Benchmark for ferroelectric LiNbO3

Bulk modulus. Calculations give 115 GPa with HSE06, 110.2 GPa with PET-OMAD-S (machine-learned potential), 124 GPa with HSEsol, 117 GPa with r2SCAN, 101.7 GPa with PW91, 88.2 GPa with RPBE, 127 GPa with LDA, 115 GPa with optB86b-vdW, 94.25 GPa with MACE-MPA-0 (machine-learned potential), 115 GPa with vdW-DF-cx, 99.68 GPa with vdW-DF, 116.2 GPa with PBEsol, 103.2 GPa with PBE and 116 GPa with PBE0. In the lab it is 114.9 GPa (trigonal, single crystal, 293 K, Hill average of single-crystal constants, adiabatic, resonance).

Lattice thermal conductivity at 300 K. Calculations give 4.683 W/(m K) with PET-OMat-S+D3(BJ) (machine-learned potential), 4.562 W/(m K) with r2SCAN, 4.03 W/(m K) with Boltzmann equation in the hybrid HSE06, 4.238 W/(m K) with PET-OMAD-S (machine-learned potential), 4.124 W/(m K) with PBEsol, 4.58 W/(m K) with Boltzmann equation in r²SCAN, 3.401 W/(m K) with PET-OMat-S (machine-learned potential) and 4.03 W/(m K) with Boltzmann equation in the hybrid HSE06, by the Boltzmann equation in HSE06. In the lab it is 4.2 W/(m K) (thermal conductivity, trigonal, 298 K), 4.6 W/(m K) (thermal conductivity) and 4.18 W/(m K) (thermal conductivity).

Band gap. Calculations give 5.73 eV with PBE0, 5.37 eV with G₀W₀@r²SCAN, on the r²SCAN structure, 3.52 eV with RPBE, 5.09 eV with DD-PBE0, 3.45 eV with optB86b-vdW, 3.47 eV with PBEsol, 5.09 eV with GW (G₀W₀@PBEsol), 5.57 eV with GW (G₀W₀@HSE06), 3.68 eV with MS2, 4.93 eV with HSEsol, 3.46 eV with LDA, 3.52 eV with PBE, 4.19 eV with mBJ and 5.37 eV with GW (G₀W₀@r²SCAN). Measurements give 4.2 eV (trigonal, single crystal), 4.0 eV (approximate value) and 3.8 eV (optical gap, optical absorption).